Computed values

low-density amorphous InGaZnO4 (5.24 g/cm³), O atom (bonded to 1 In, 1 Ga and 2 Zn; 3.40 Å from the defect) at interstitial H (charge -1; as a hydroxyl; nearest metals Zn at 2.5 Å, In at 2.7 Å, Zn at 2.7 Å, Ga at 3.0 Å and Zn at 3.2 Å) by HSE06 on r2SCAN geometries (remark: such values missed their lab check; a learned potential made the glass; metals trap two of the electrons, and in HSE06 such forms are almost never as stable as charge +1; includes a lasting rearrangement of the glass) => quadrupole coupling C_Q of ¹⁷O 2.25 MHz